* OH adsorbed on bare TiN(100), coverage 0.86 per nm², intact: rev-vdW-DF2 shortest bond from adsorbate O to surface Ti 1.87 Å
* H₂O on an initially clean (100) surface of TiC, coverage 0.82 × 10¹⁴ cm⁻², molecular state: rev-vdW-DF2 shortest bond from adsorbate O to surface Ti 2.31 Å
* EtOH adsorbed on hydroxylated anatase TiO2(001), with 4.7 terminal OH per nm², coverage 0.78 × 10¹⁴ cm⁻², molecular state: r2SCAN+rVV10 (remark: the real surface's reconstruction is left out) shortest bond from adsorbate O to surface Ti 2.16 Å, largest change in carbon-oxygen bond length on adsorption 0.026 Å, largest change in carbon-hydrogen bond length on adsorption -0.011 Å
* ethyl alcohol adsorbed on an uncovered titanium (0001) surface, coverage 0.84 × 10¹⁴ cm⁻², molecular state: vdW-DF2 (remark: at best metastable, as a reacted form is lower in r2SCAN+rVV10) shortest bond from adsorbate O to surface Ti 2.37 Å
* SiCl₂OCH(CH₃)₂* on Si/Ti-terminated Ti₅Si₃(0001): rev-vdW-DF2 (remark: the program warned about an electronic state) shortest O–Ti bond length between adsorbate and surface 2.20 Å, shortest Si–Ti bond length between adsorbate and surface 2.58 Å, shortest Cl–Ti bond length between adsorbate and surface 2.73 Å, r(C–C) within the adsorbate 1.52 Å, C–O bond distance in the adsorbate 1.47 Å, O–Si bond distance in the adsorbate 1.68 Å
* SiMe3(OH) adsorbed on bare C54-TiSi2(001), coverage 0.64 × 10¹⁴ cm⁻², molecular state: rev-vdW-DF2 (remark: the thin slab distorts; the surface is metastable, as it has a lower form) shortest bond from adsorbate O to surface Ti 2.15 Å